At the r2SCAN + one-dimensional multiphonon theory with HSE06 coupling level, a vacancy of O in rutile SnO2 (space group P42/mnm) (net spin 1 μB at charge +1 and 0 μB at charge 0) (remark: near or past the s-wave limit, so it only shows fast capture; such values missed their lab check badly, and real capture can be far faster) shows an electron capture cross-section σn at 300 K via direct multiphonon emission, defect charge q = +1 before capture of 2.7e-13 cm².

According to r2SCAN + one-dimensional multiphonon theory with HSE06 coupling, a P_Al center in AlN (net magnetization 1 μB (q = +1), 0 μB (q = 0), metastable geometry for q = +1) (remark: one charge is never the lowest (negative U); such values missed their lab check badly, and real capture can be far faster) has an electron capture cross-section σn at 300 K via direct multiphonon emission, defect charge q = +1 before capture of 1.2e-13 cm².

At the HISS + one-dimensional multiphonon theory with HSE06 coupling level, the Li_Ga–Mg_Ga pair in GaN (total magnetic moment 2 μB for q = -1 and 1 μB for q = -2) (remark: the pair isn't bound at some charges; from an extrapolated curve; near or past the s-wave limit, so it only shows fast capture; such values missed their lab check badly, and real capture can be far faster) shows a hole-capture cross section of the -2 charge state at 300 K, direct multiphonon process of 6.3e-14 cm².

According to HSE06 + one-dimensional multiphonon theory, the C_Ge–N_Ge pair in Ge (total magnetic moment 1 μB for q = 0 and 0 μB for q = -1) (remark: other routes probably dominate; such values missed their lab check badly, and real capture can be far faster) has an electron capture cross-section σn at 300 K via direct multiphonon emission, defect charge q = 0 before capture of 7.7e-18 cm², an electron capture cross-section σn at 150 K via direct multiphonon emission, defect charge q = 0 before capture of 4.6e-19 cm², an electron capture cross-section σn at 450 K via direct multiphonon emission, defect charge q = 0 before capture of 4.4e-17 cm², a nonradiative electron capture coefficient at 300 K, direct multiphonon emission, for a center initially in charge state 0 of 1.9e-10 cm³/s and an activation energy of the electron capture cross-section near 300 K, charge state 0 of 0.11 eV.

According to r2SCAN + one-dimensional multiphonon theory with HSE06 coupling, the Cl_C–Va_Si pair in 4H-SiC (hk pair with h on the C sublattice and k on the Si sublattice, net magnetic moment 1 μB when the charge is 0 and 0 μB when it is -1) (remark: from an extrapolated curve; other routes probably dominate; such values missed their lab check badly, and real capture can be far faster) has a hole-capture cross section of the -1 charge state at 300 K, direct multiphonon process of 3.1e-21 cm².

According to HSE06 + one-dimensional multiphonon theory, a Ni_Ge center in rutile GeO2 (space group No. 136) (total magnetic moment 1 μB for q = -1 and 2 μB for q = -2) (remark: from an extrapolated curve; other routes probably dominate; such values missed their lab check badly, and real capture can be far faster) has a hole-capture cross section of the -2 charge state at 300 K, direct multiphonon process of 9.1e-23 cm², a hole-capture cross section of the -2 charge state at 150 K, direct multiphonon process of 1.2e-22 cm², a hole-capture cross section of the -2 charge state at 450 K, direct multiphonon process of 1.3e-22 cm², a hole trapping coefficient at 300 K via direct multiphonon emission, trap charge state -2 prior to capture of 9.4e-16 cm³/s and a local Arrhenius activation energy of the cross-section for capturing a hole at charge -2, near 300 K of 0.01 eV.

According to HISS + one-dimensional multiphonon theory with HSE06 coupling, the Si_Al–H_i pair in alpha-Al2O3 (space group No. 167) (net magnetization 1 μB (q = +1), 0 μB (q = 0), metastable geometry for q = 0) (remark: one charge is never the lowest (negative U); other routes probably dominate; such values missed their lab check badly, and real capture can be far faster) has an electron capture cross-section σn at 300 K via direct multiphonon emission, defect charge q = +1 before capture of 6.7e-16 cm² and a hole-capture cross section of the 0 charge state at 300 K, direct multiphonon process of 5.6e-24 cm².

According to r2SCAN + one-dimensional multiphonon theory with HSE06 coupling, the Hf_In–O_i pair in monoclinic InGaZnO4 (space group No. 10) (ordered cation arrangement, at the In site with 6 O nearest neighbours, mean distance 2.19 Å, net magnetization 1 μB in charge state 0 and 0 μB in charge state -1) (remark: one charge is never the lowest (negative U); other routes probably dominate; such values missed their lab check badly, and real capture can be far faster) has an electron capture cross-section σn at 300 K via direct multiphonon emission, defect charge q = 0 before capture of 1.3e-20 cm².

At the r2SCAN + one-dimensional multiphonon theory with HSE06 coupling level, Be on Ga's site next to a vacancy of Ga in zinc-blende GaAs (space group F-43m) (net spin 3 μB at charge -1 and 2 μB at charge -2, in a metastable form at charge -1) (remark: the spin is unsure; the pair isn't bound at some charges; from an extrapolated curve; other routes probably dominate; such values missed their lab check badly, and real capture can be far faster) shows an electron capture cross-section σn at 300 K via direct multiphonon emission, defect charge q = -1 before capture of 2.6e-24 cm².

At the r2SCAN + one-dimensional multiphonon theory with HSE06 coupling level, the Au_Si–Ga_Si pair in Si (total magnetic moment 2 μB for q = 0 and 1 μB for q = -1) (remark: the spin is unsure; from an extrapolated curve; other routes probably dominate; such values missed their lab check badly, and real capture can be far faster) shows an electron capture cross-section σn at 300 K via direct multiphonon emission, defect charge q = 0 before capture of 5.1e-19 cm².

According to HSE06 + one-dimensional multiphonon theory, the Ca_Ga–Va_Ga pair in monoclinic Ga2O3 (Ga sites with 4 O ligands, mean bond length 1.84 Å, and 6 O ligands, mean bond length 2.00 Å, net spin moment 0 μB when the charge is -2 and 1 μB when it is -3, metastable geometry at charge -2) (remark: one charge is never the lowest (negative U); may be a broken-symmetry spin state; the pair isn't bound at some charges; an unsure charge correction; the carrier's state changes on the way, so the curve is extrapolated; the carrier changes its orbital on the way; from an extrapolated curve; such values missed their lab check badly, and real capture can be far faster) has an electron capture cross-section σn at 300 K via direct multiphonon emission, defect charge q = -2 before capture of 2.5e-21 cm², an electron capture cross-section σn at 150 K via direct multiphonon emission, defect charge q = -2 before capture of 5.7e-23 cm², an electron capture cross-section σn at 450 K via direct multiphonon emission, defect charge q = -2 before capture of 2.5e-20 cm², a nonradiative electron capture coefficient at 300 K, direct multiphonon emission, for a center initially in charge state -2 of 5.5e-14 cm³/s and an activation energy of the electron capture cross-section near 300 K, charge state -2 of 0.15 eV.

According to r2SCAN + one-dimensional multiphonon theory with HSE06 coupling, Al on Zr's site next to interstitial H in HfZrO4 (space group Pc) (net spin 1 μB at charge -1 and 0 μB at charge -2, in a metastable form at charge -2) (remark: one charge is never the lowest (negative U); one charge would lose its carrier to a band; such values missed their lab check badly, and real capture can be far faster) has an electron capture cross-section σn at 300 K via direct multiphonon emission, defect charge q = -1 before capture of 2.7e-21 cm².

According to r2SCAN + one-dimensional multiphonon theory with HSE06 coupling, Ti on Y's site in cubic Y2O3 (space group Ia-3) (on the Y site with 6 O neighbours at a mean 2.28 Å, net spin 0 μB at charge +1 and 1 μB at charge 0) (remark: from an extrapolated curve; other routes probably dominate; such values missed their lab check badly, and real capture can be far faster) has an electron capture cross-section σn at 300 K via direct multiphonon emission, defect charge q = +1 before capture of 7.8e-15 cm².

According to HISS + one-dimensional multiphonon theory with HSE06 coupling, a Zn_Ti center in anatase TiO2 (space group No. 141) (total magnetic moment 1 μB for q = +1 and 0 μB for q = 0) (remark: the same atoms are lower as another defect; other routes probably dominate; such values missed their lab check badly, and real capture can be far faster) has an electron capture cross-section σn at 300 K via direct multiphonon emission, defect charge q = +1 before capture of 1.7e-22 cm².

At the r2SCAN + one-dimensional multiphonon theory with HSE06 coupling level, a Zr_i center in monoclinic ZrO2 (total magnetic moment 1 μB for q = +3 and 0 μB for q = +2) (remark: other routes probably dominate; such values missed their lab check badly, and real capture can be far faster) shows an electron capture cross-section σn at 300 K via direct multiphonon emission, defect charge q = +3 before capture of 1e-14 cm².

At the r2SCAN + one-dimensional multiphonon theory with HSE06 coupling level, a vacancy of B in h-BN (space group P63/mmc) (net spin 1 μB at charge 0 and 2 μB at charge -1) (remark: may be a broken-symmetry spin state; other routes probably dominate; such values missed their lab check badly, and real capture can be far faster) shows a hole-capture cross section of the -1 charge state at 300 K, direct multiphonon process of 5.1e-19 cm².